We ran HSE06 on r2SCAN geometries on an O atom (bonded to 3 In; 3.28 Å from the defect) at interstitial H (charge -1; as a hydroxyl; nearest metals Zn at 2.4 Å, Zn at 2.4 Å, Zn at 2.5 Å, Zn at 2.5 Å and Ga at 2.6 Å) in low-density amorphous InGaZnO<sub>4</sub> (4.75 g/cm³) (remark: such values missed their lab check; a learned potential made the glass; it may ionize in a larger cell; metals trap two of the electrons, and in HSE06 such forms are almost never as stable as charge +1) and found that its ¹⁷O C_Q is 4.28 MHz.